DFT results

The point defect La<sub>i</sub><sup>0</sup> in LaCr<sub>4</sub>Se<sub>8</sub> in R-3m, #166 (26-atom cell) was studied in DFT-r2SCAN, where its density of states N(E) averaged over approximately E<sub>F</sub> ± 0.4 eV equals 0.245 states/eV per atom, its spin polarization near the Fermi level equals 33.27 %, its net spin magnetization integrated over the cell equals 23.3 μB and its maximum atom-resolved spin moment equals 3.091 μB.